{"formula": "glassy SiO2", "case": "reaction Si-O + H2 → Si-H + H-O of one molecule with one Si-O bond, at one 1.63 Å bond picked as typical, with the attacked Si bonded to 4 O, and the leaving O to 2 Si at an angle of 142° to the bond", "xc": "PBE0-D3(BJ) on r²SCAN+rVV10 geometries", "remark": "barely checked against measurements; a learned potential made the glass; probably about 0.2 eV too low, to judge by coupled cluster on molecules", "saddle-point energy (isolated molecule + pristine glass taken as zero) [eV]": 2.63, "E_act with respect to the molecule's most favorable state next to the bond [eV]": 2.77}